Within r2SCAN, Mn at the coincidence interface of Rh(111) with Ta-terminated WC-type TaN(0001) (most stable site, one solute atom per 1.00 nm², matched at 16:13 surface cells, rotated by 13.9°, TaN strained by 1.5% and 1.5%) (remark: an idealized interface, with no sites tried inside the TaN) is found to have a shortest Mn-Rh distance from the solute of 2.63 Å, a Bader charge of the Mn solute of 0.89 e, a Hirshfeld magnetic moment of the Mn solute of 3.75 μB and a Voronoi volume of the Mn solute of 14.0 Å³.

Rh-substituting Mn at the [001] symmetric tilt Σ5 (310) grain boundary in CsCl-type RhAl (most favorable segregation site, 1 solute per 0.84 nm²) was studied in r2SCAN, where its shortest Mn-Rh distance from the solute equals 2.43 Å, its shortest Mn-Al distance from the solute equals 2.64 Å, its Bader charge of the Mn solute equals 0.35 e, its Hirshfeld magnetic moment of the Mn solute equals 3.74 μB and its Voronoi volume of the Mn solute equals 15.2 Å³.

Within r2SCAN, Mn-for-Rh substitution at the coincidence-site-lattice interface of RhAl(110) with O-terminated α-quartz SiO2(0001) (lowest-energy site, one solute atom per 1.25 nm², 10:6 surface unit cell match, twist angle 0°, SiO2 strain 0.9% and -1.1%) (remark: an idealized interface, with no sites tried inside the SiO2; the partner has distorted) is found to have a shortest Mn-Rh distance from the solute of 2.62 Å, a shortest Mn-Al distance from the solute of 2.86 Å, a shortest Mn-O distance from the solute of 2.93 Å, a Bader charge of the Mn solute of 0.84 e, a Hirshfeld magnetic moment of the Mn solute of 4.15 μB and a Voronoi volume of the Mn solute of 17.1 Å³.